DFT results

* alpha-alumina in R3̄c, Coᵢ center, charge +1, spin 1, about S6 symmetry, nucleus: Co with 6 O at 2.05 Å and 2 Al at 2.18 Å, part of the defect and with the most spin: DD-PBE0 on HSE06 geometries (remark: transition-metal guests' couplings missed their lab check; the orbital term is left out, and may be large) isotropic ⁵⁹Co hyperfine coupling a -198 MHz, axial ⁵⁹Co hyperfine coupling b (A∥ = a + 2b) -22.9 MHz